Computed values

Crystal, Symmetry, Case, Functional, Computed band gap E_g [eV]
ZnSiSe3, "R-3, #148", -, DD-RSH-CAM, 1.8
Al3B2As5, "Imm2, #44", -, GW (G₀W₀@HSE06), 1.7
SnSiO4, "Pmmm, #47", -, HSE, 3.8
SrZnCdF6, P312, +1% biaxial strain in the (0001) plane, HSE, 6.5
La3As2Bi, P-3m1, on the lattice of Y3As2Bi, rMS-RPBEl, 0.0
Mo5Cu, "Cmmm, #65", -, HSE, 0.0
Zn2CdBe2S5, "R3m, #160", at p = 4 GPa, GGA-PBEsol, 2.2
Ti2CSi MAX phase, -, -, HSE, 0.0